crystal, space group, system, functional, remark, result, observed
V3WSeTe7, Pm, +0.5% biaxial strain parallel to (001), r2SCAN+rVV10, -, electronic density of states near the Fermi level (within about 0.4 eV) 0.621 states/eV per atom; strain energy 0.497 meV atom⁻¹; average of the two in-plane principal stresses (tension taken as positive) 0.653 GPa, -
ReMoS2Te2, Pm, -, GGA-PBEsol, -, electronic density of states near the Fermi level (within about 0.4 eV) 0.224 states/eV per atom, -
hexagonal CuSe, -, P = 5 GPa, GGA-PBE, -, electronic density of states near the Fermi level (within about 0.4 eV) 0.347 states/eV per atom, -
Ni8Ge3Si5, Cm, [010] axis strained uniaxially by -2.4%, DFT-LDA, -, electronic density of states near the Fermi level (within about 0.4 eV) 0.297 states/eV per atom, -
Sn3PbGe4Si4, Cm, +1% uniaxial strain along [010], revTPSS, -, electronic density of states near the Fermi level (within about 0.4 eV) 0.062 states/eV per atom, -
TaMo3S8, P-6m2, +3% biaxial strain in the (0001) plane, r2SCAN meta-GGA, -, electronic density of states near the Fermi level (within about 0.4 eV) 0.173 states/eV per atom, -
Ir5B4, P63/mmc, -, LDA (VWN), -, electronic density of states near the Fermi level (within about 0.4 eV) 0.398 states/eV per atom, -
CdTe5, Pmna, [010] axis strained uniaxially by -0.5%, PBE+D3(BJ), -, "electronic density of states near the Fermi level (within about 0.4 eV) 0.513 states/eV per atom; uniaxial stress (+ tensile, − compressive) -0.384 GPa", -
WNb2ReS8, Pmm2, -, optB88-vdW, -, electronic density of states near the Fermi level (within about 0.4 eV) 0.272 states/eV per atom, -
Cu3Ba2ScO7, Pmmm, -, GGA-PBEsol, doubtful, electronic density of states near the Fermi level (within about 0.4 eV) 0.300 states/eV per atom, -
Sn4S3Se4Te, P3m1, [0001] axis strained uniaxially by +3%, DFT-LDA, -, electronic density of states near the Fermi level (within about 0.4 eV) 0.165 states/eV per atom, -
V5HfN6, P-6m2, lattice fixed to that of HfNb5N6, GGA-PBEsol, -, electronic density of states near the Fermi level (within about 0.4 eV) 0.547 states/eV per atom, -
RhCo11, Pmm2, at 10 GPa, DFT-LDA, -, electronic density of states near the Fermi level (within about 0.4 eV) 1.321 states/eV per atom; spin polarization near the Fermi level -1.48 %; largest on-site spin moment 1.556 μ_B, -
CoY2SrO5, Immm, "collinear AFM, moments changing sign from one (001) plane to the next", GGA-PBEsol, -, electronic density of states near the Fermi level (within about 0.4 eV) 0.174 states/eV per atom; largest on-site spin moment 1.704 μ_B; E − E(FM start) -7.26 meV per Co atom, -
TiWO4, Pmmm, "+3% (100) biaxial strain, out-of-plane dimension fixed", GGA-PBEsol, -, electronic density of states near the Fermi level (within about 0.4 eV) 0.450 states/eV per atom; strain energy 31.39 meV atom⁻¹; average of the two in-plane principal stresses (tension taken as positive) 14.74 GPa, -
Hf3SnGe4, P3m1, -, GGA-PBE, -, electronic density of states near the Fermi level (within about 0.4 eV) 0.556 states/eV per atom, -
Nb3HfN4, C2/m, -, r2SCAN meta-GGA, -, electronic density of states near the Fermi level (within about 0.4 eV) 0.292 states/eV per atom; E − E(Imm2 ordering) -4.617 meV atom⁻¹, -
MoWB4, P-3m1, -, GGA-PBEsol, -, electronic density of states near the Fermi level (within about 0.4 eV) 0.285 states/eV per atom, -
ZrNb3O8, Cmmm, +2.4% biaxial strain parallel to (010), GGA-PBEsol, "doubtful: the average over energy may be far from the value at the Fermi level itself, and can even change the other way", electronic density of states near the Fermi level (within about 0.4 eV) 0.816 states/eV per atom, -
AlGaTi2, Pmm2, [100] axis strained uniaxially by +3%, rev-vdW-DF2, -, electronic density of states near the Fermi level (within about 0.4 eV) 0.779 states/eV per atom, -
HfMoGe2, Immm, -, WC, -, electronic density of states near the Fermi level (within about 0.4 eV) 0.517 states/eV per atom, -
TiNbHf2O8, P-42m, -, DFT-LDA, "doubtful: the run may have ended in a false, metastable or unconverged electronic or spin state", electronic density of states near the Fermi level (within about 0.4 eV) 0.367 states/eV per atom; largest on-site spin moment 0.000 μ_B, -
NiS, Fm-3m, "uniaxial [111] strain of +4.5%, laterally clamped", DFT-LDA, -, electronic density of states near the Fermi level (within about 0.4 eV) 0.832 states/eV per atom; largest on-site spin moment 0.000 μ_B, "unstrained NiS (B8 (NiAs type), P63/mmc): ordered moment 1.5 μB (for Ni, at 0 K)"
Pb8C7Ge, P3m1, P = 6 GPa, GGA-PBE, -, electronic density of states near the Fermi level (within about 0.4 eV) 0.190 states/eV per atom, -